First-principles data

crystal & symmetry & system & theory & remark & result \\
\hline
La4Zn3Ga & R-3m & (11-20) surface, 13.1 Å film & r2SCAN+SOC & - & DOS within ~0.2 eV of E$_F$ 0.896 states/eV per atom \\
Al$_3$GaAs$_2$Sb$_2$ & P3m1, #156 & - & HSE & - & a-axis lattice constant 4.180 Å; c lattice constant 13.78 Å; D$_{calc}$ 4.332 g/cm³; average nearest-neighbor distance 2.522 Å; shortest nearest-neighbor distance 2.474 Å \\
Al$_2$In$_4$PAs$_5$ & P3m1, #156 & neutral Al antisite on the As site (site 5 of 5), cell size N$_{atoms}$ = 36 & r²SCAN & doubtful & net spin magnetization integrated over the cell 0.249 μ_B; maximum local spin moment 0.017 μ_B \\
Sn$_3$HfS$_7$Se & R3m, #160 & neutral vacancy on the S sublattice (site 2 of 3), 24-atom cell, μ$_i$ = μ$_i$(pure element) & MACE-MPA-0+D3(BJ) (machine-learned potential) & - & formation enthalpy 1.77 eV \\
SnGe$_2$(001) & C2/m, #12 & 8.2 Å film with H-terminated surfaces & rMS-RPBEl & - & electron affinity χ 3.64 eV \\
Zn$_4$Y$_2$Mg & C2/m, #12 & - & HSE & - & B$_0$ 63 GPa \\
Sn$_2$Pb$_4$S$_2$TeSe$_3$ & Cm, #8 & - & GGA-PBEsol & - & D$_{calc}$ 7.519 g/cm³; average nearest-neighbor distance 2.977 Å; a-axis lattice constant 22.18 Å; unit cell dimension b 4.270 Å; c lattice constant 7.391 Å; ∠(a, c) of the conventional cell 109.4 deg \\
Pd7Sn & Fm-3m & Pb substituting for Sn, 1 in 4 & revTPSS & doubtful: it includes the strain energy of another functional's geometry & substitution energy E$_{sub}$ 1.17 eV \\
Re$_2$Mo$_2$S$_5$Te$_3$ & Pm, #6 & As replacing S (site 4 of 5), site fraction 1/10 & rVV10 & - & DOS within ~0.4 eV of E$_F$ 0.438 states/eV per atom \\
Ni$_2$Pd(10-10) & P-3m1, #164 & 9.0 Å slab & HSE & - & work function φ 4.41 eV \\
MoTaSSe$_3$ & P3m1, #156 & As replacing S (next to 3 Mo), site fraction 1/6 & r²SCAN & doubtful: it includes the strain energy of another functional's geometry & substitution energy E$_{sub}$ 1.71 eV \\
USeO5 & P21/m & - & HSE06+D3(BJ) & - & calculated minimum vertical band gap 4.130 eV \\